Calculated properties

DFT (r2SCAN) predicts that LiHgPd2F8 in No. 12 has an electron mass (along c) of 1.6 m_e. r2SCAN+rVV10 shifted to the HSE06 gap gives Cs2PdBr2F4 in No. 139 a refractive index at 589 nm (across c) of 1.86 and a refractive index at 589 nm (along c) of 7.99. DFT (r2SCAN) predicts that LaNi3Zn9 in No. 12 has a formation energy of -0.26 eV per atom. DFT (r2SCAN) gives KCu2NbS4 in No. 40 a mean Bader basin volume (K) of 23.6 Å³, a mean Bader basin volume (Cu) of 13.7 Å³, a mean Bader basin volume (Nb) of 13.7 Å³ and a mean Bader basin volume (S) of 31.0 Å³. DFT (r2SCAN) gives Sc2FeRh9 in No. 123 a shear modulus of 101 GPa, a Young's modulus of 261 GPa, a Poisson ratio of 0.30, a density of 10.3 g/cm³, a hydrostatic bulk modulus of 216 GPa and a universal anisotropy index of 0.79. DFT (r2SCAN) gives BaAgAu3 in Cmcm an interband ε2 (3 eV) of 7.3 and an interband ε2 (5 eV) of 5.1. DFT (r2SCAN) predicts that HgCr2S4 in Fd-3m has a sizes of spin moments (with spin-orbit coupling, Cr) of 2.80 μB and a net spin moment (with spin-orbit coupling) of 6.00 μB per formula unit. DFT (r2SCAN) predicts that LuMoO4Br in No. 2 has an electrons per atom (filled shells, Lu 5d) of 1.2, a band centre from the valence band top (filled shells, Lu 5d) of -3.86 eV, an electrons per atom (filled shells, Lu 4f) of 14, a band centre from the valence band top (filled shells, Lu 4f) of -3.40 eV, an electrons per atom (filled shells, Mo 4d) of 3.4 and a band centre from the valence band top (filled shells, Mo 4d) of -5.42 eV.